A neutral Sb-on-Al antisite (next to 1 P and 3 Sb) in Al5P2Sb3 (Imm2) (30-atom cell, from the pure elements) was studied in SevenNet-0 (machine-learned potential), where its energy of formation equals 1.14 eV.
Within HSE06, a sheet of Mn2NiO8 (P-3) (3 layers) is found to have an ionization potential of 8.88 eV.
The (001) surface of VNbO4 (I41/a) (10.1 Å film) was studied in r2SCAN, where its average nearest-neighbor distance ⟨dNN⟩ equals 1.901 Å, its height difference between the highest and lowest nuclei in the film equals 9.815 Å and its shortest interatomic contact equals 1.865 Å.
Within PBEsol, Pd2ZrMg(110) surface (Fm-3m, cubic) (6.9 Å film) is found to have a surface energy γ of 1.46 J/m^2.